r²SCAN run on tetragonal SrAg2Si2 [I4/mmm] finished: ρ_calc = 5.91 g/cc, E_compound − E_competing phases = 11 meV per atom, cohesive energy per atom = 3.68 eV atom⁻¹, electronic DOS g(E_F) = 0.28 per eV per atom; vs experiment: density = 5.94 g/cm³ (ThCr2Si2 type, X-ray density, X-ray diffraction)
r²SCAN run on tetragonal LiHfF5 [I-4] finished: ρ_calc = 4.77 g/cc